DFT results

With MACE-MPA-0 (machine-learned potential), we obtain for Ba$_3$B$_6$SnGeO$_{16}$ [#1] a bulk modulus of 66 GPa.
Calculations on hcp Cd(0001) (t$_{film}$ = 13.2 Å) with PW91 yield a density of states within about 0.2 eV of the Fermi energy of 0.225 states/eV per atom.
Calculations on Ca$_3$Ag$_3$SbPAs [#174] with DFT (PBEsol) yield a formation energy from the elements of -0.76 eV per atom.
Calculations on 3C-SiC(110) [#216] (H-terminated 4.6 Å slab) with HSE06@PBE yield an ionization energy of 5.88 eV.
Calculations on Zn substituting for B in KBe2BO3F2 [R32] (1 in 4) with r2SCAN meta-GGA yield a total spin moment per cell of 1 Bohr magnetons and a maximum site-projected spin moment of 0.296 Bohr magnetons.
Calculations on HfO$_2$ [#18] with DFT (PBEsol) yield a lattice parameter a of 5.092 angstrom, a lattice constant b of 5.131 angstrom, a cell length c of 4.876 angstrom, a ρ of 10.97 g/cc, a mean nearest-neighbour (NN) spacing of 2.045 angstrom and a minimum interatomic distance of 1.997 angstrom. Experiment gives HfO2 (phase not stated) a density of 10.108 g/cm³ (X-ray diffraction).
With revPBE, we obtain for Pd$_2$SiGe [#4] (remark: doubtful: the average over energy may be far from the value at the Fermi level itself, and can even change the other way) a density of states within about 0.4 eV of the Fermi energy of 0.336 states/eV per atom.
With r2SCAN meta-GGA, we obtain for a neutral Al-site vacancy (VAl) in cubic AlF$_3$ (aluminum-rich, 32 atoms/cell) (remark: doubtful: it includes the strain energy of another functional's geometry) a ΔE$_f$ of 19.67 eV.
With HSE06 hybrid DFT, we obtain for Sc$_2$InN$_3$ [#164] a computed band gap E$_g$ of 2.15 eV.
Calculations on CoCu$_2$(0001) [#164] (t$_{film}$ = 19.0 Å) with revPBE yield a net spin moment of 0.55 Bohr magnetons per atom.
With DFT-LDA, we obtain for the (11-20) surface of Ga2Al2As3Sb [R3m] (8.3 Å film) an electron affinity χ of 4.13 eV.
Calculations on a neutral H vacancy in α-NaH2N [Fddd] (32-atom cell) with r2SCAN meta-GGA (remark: doubtful) yield a maximum site-projected spin moment of 0.600 Bohr magnetons.
With DFT-LDA, we obtain for a free-standing 2D crystal of 2H-TaS$_2$ [#194] (5 monolayers) a density of states within about 0.2 eV of the Fermi energy of 0.755 states/eV per atom.
With DFT (PBEsol), we obtain for a neutral C-site vacancy ($\mathrm{v_{C}}$) (next to 4 V and 2 Zr) in ZrVC$_2$ [#123] (biaxially strained by +1.5% in the (001) plane, cell of 32 atoms) a mean radial shift ⟨Δr⟩ of the defect's first neighbours (negative if inward) of 0.175 angstrom and a maximum host-atom displacement of 0.268 angstrom.
Calculations on a free-standing 2D crystal of ZrTi$_2$SnS$_8$ [#6] (2 monolayers) with DFT-LDA yield an ionization energy of 6.24 eV.
Calculations on Ti$_2$NbN$_3$(001) [#71] (t$_{film}$ = 9.1 Å) with DFT (PBE) yield a density of states within about 0.2 eV of the Fermi energy of 0.428 states/eV per atom.
With HSE06 hybrid DFT, we obtain for the (110) surface of AlN [F-43m] (4.6 Å film) an electron affinity χ of 3.19 eV. Measurements on AlN (phase not stated) find an electron affinity of 1.9 eV (clean surface, approximate).
Calculations on Nb4CN [P21/m] with DFT (PBEsol) yield a density of states within about 0.4 eV of the Fermi energy of 0.435 states/eV per atom, a G$_H$ of 119.6 GPa, an E$_{VRH}$ of 308.3 GPa, a ν$_{VRH}$ of 0.288, a polycrystalline P-wave velocity of 7.059 km s⁻¹ and a shear sound speed (polycrystalline) of 3.849 km s⁻¹.
With DFT (PBE), we obtain for a neutral Ge vacancy (site 2 of 3) in SnSi3CGe3 [P3m1] (32-atom cell, from the pure elements) (remark: doubtful: it includes the strain energy of another functional's geometry) a ΔE$_f$ of 2.19 eV.
With PBE+D3(BJ), we obtain for ScSbSe$_2$Te [#160] an electron effective mass of 0.55 m_e.
With HSE06@PBE, we obtain for the (001) surface of GeSiO4 [P21] (7.0 Å film) an ionization energy of 9.50 eV.
Calculations on Hf$_2$SnPbSi$_4$O$_{16}$ [#44] with SevenNet-l3i5 (machine-learned potential) yield a V/N of 10.4 Å³ per atom.
Calculations on Zn on the Ga site (ZnGa) in GaAlNP [#25] (sublattice concentration 1/8) with PET-OMAD-S (machine-learned potential) yield a substitution energy of 0.54 eV.
With DFT (PBEsol), we obtain for Nb$_3$N$_5$ [#63] a ρ of 5.726 g/cc, a mean nearest-neighbour (NN) spacing of 1.983 angstrom, a lattice parameter a of 3.866 angstrom, a lattice constant b of 10.23 angstrom, a cell length c of 10.23 angstrom and an average distance d$_{avg}$ from Nb to the 6 nearest atoms of 2.081 angstrom.